1. In4GeS4 (Pa-3): r2SCAN meta-GGA occupied Ge 4p band center relative to the valence band maximum -1.53 eV, n(S 3p) per atom summed over filled states 4.6, occupied S 3p band center relative to the valence band maximum -2.23 eV
2. Na2HfTe2S (C2/m): r2SCAN+rVV10 occupied S 3p band center relative to the valence band maximum -3.32 eV
3. CsIn4Br5 (#139): r2SCAN+rVV10 occupied Br 4p band center relative to the valence band maximum -2.75 eV
4. CsAgWS4 (P21/m): r2SCAN+rVV10 occupied S 3p band center relative to the valence band maximum -2.45 eV
5. BaPr2ZnS5 (#140): r2SCAN meta-GGA occupied S 3p band center relative to the valence band maximum -2.08 eV
6. CsYCo2Br8 (C2/m): r2SCAN+U+rVV10 occupied Br 4p band center relative to the valence band maximum -1.74 eV
7. Na2ZnGe2Se6 (#140): r2SCAN+rVV10 occupied Se 4p band center relative to the valence band maximum -2.00 eV
8. KAlTe2 (#140): r2SCAN+rVV10 occupied Te 5p band center relative to the valence band maximum -1.67 eV
9. PuH2I3 (#2): r2SCAN+rVV10 occupied I 5p band center relative to the valence band maximum -2.03 eV
10. Pb2PtBr8 (#12): r2SCAN+rVV10 occupied Br 4p band center relative to the valence band maximum -1.92 eV
11. BiAuCl6 (P-1): r2SCAN+rVV10 occupied Cl 3p band center relative to the valence band maximum -1.65 eV
12. ordered YAgSe0.5S1.5 (#8): r2SCAN meta-GGA occupied S 3p band center relative to the valence band maximum -3.02 eV
13. BaGdCuSe2S (#63): r2SCAN+rVV10 occupied Cu 3d band center relative to the valence band maximum -1.79 eV, n(Se 4p) per atom summed over filled states 5.0, occupied Se 4p band center relative to the valence band maximum -2.38 eV, n(S 3p) per atom summed over filled states 5.0, occupied S 3p band center relative to the valence band maximum -3.29 eV
14. In2TiCl5 (#8): r2SCAN+U+rVV10 occupied Cl 3p band center relative to the valence band maximum -3.40 eV
15. CsPuTe2 (#166): r2SCAN+rVV10 occupied Te 5s band center relative to the valence band maximum -10.82 eV, n(Te 5p) per atom summed over filled states 4.6, occupied Te 5p band center relative to the valence band maximum -2.30 eV
16. MnAs4S7 (#12): r2SCAN+rVV10 occupied S 3p band center relative to the valence band maximum -3.34 eV
17. TlPrP2Se6 (P21/c): r2SCAN+rVV10 occupied Se 4p band center relative to the valence band maximum -2.33 eV
18. K2Hg3Si2S8 (#5): r2SCAN+rVV10 occupied S 3p band center relative to the valence band maximum -2.55 eV
19. Cs3As2Cl9 (#164): r2SCAN+rVV10 occupied Cl 3p band center relative to the valence band maximum -2.46 eV
20. Cs2Pd3ThS6 (#69): r2SCAN+rVV10 occupied Th 5f band center relative to the valence band maximum -1.48 eV, n(S 3p) per atom summed over filled states 4.6, occupied S 3p band center relative to the valence band maximum -2.41 eV
21. Tl4Y3ScS8 (#166): r2SCAN+rVV10 occupied S 3p band center relative to the valence band maximum -2.69 eV
22. SrCu2GeSe4 (#40): r2SCAN meta-GGA occupied Se 4p band center relative to the valence band maximum -3.43 eV
23. RbSn2Cl5 (#140): r2SCAN+rVV10 occupied Cl 3p band center relative to the valence band maximum -2.21 eV
24. CsRbMoSe4 (P21/m): r2SCAN+rVV10 occupied Se 4p band center relative to the valence band maximum -1.76 eV
25. MnSn5Cl12 (#12): r2SCAN+U+rVV10 occupied Cl 3p band center relative to the valence band maximum -2.68 eV
26. KNa2AsBr6 (#146): r2SCAN+rVV10 occupied Br 4p band center relative to the valence band maximum -1.28 eV
27. FeUI6 (C2/m): r2SCAN+U+rVV10 occupied I 5p band center relative to the valence band maximum -2.09 eV
28. Ca2GaGeP (#11): r2SCAN+rVV10 occupied Ge 4p band center relative to the valence band maximum -2.04 eV, n(P 3p) per atom summed over filled states 4.6, occupied P 3p band center relative to the valence band maximum -2.48 eV
29. KLaMnTe3 (#63): r2SCAN+rVV10 occupied Mn 3d band center relative to the valence band maximum -2.85 eV, n(Te 5s) per atom summed over filled states 1.8, occupied Te 5s band center relative to the valence band maximum -10.04 eV, n(Te 5p) per atom summed over filled states 4.8, occupied Te 5p band center relative to the valence band maximum -1.57 eV
30. NaAg2AcCl6 (#146): r2SCAN+rVV10 occupied Cl 3p band center relative to the valence band maximum -2.85 eV
31. wurtzite GaSb (P63mc): r2SCAN+rVV10 occupied Sb 5p band center relative to the valence band maximum -3.16 eV
32. Sc2SnTe4 (#12): r2SCAN+rVV10 occupied Te 5s band center relative to the valence band maximum -11.33 eV, n(Te 5p) per atom summed over filled states 4.6, occupied Te 5p band center relative to the valence band maximum -2.79 eV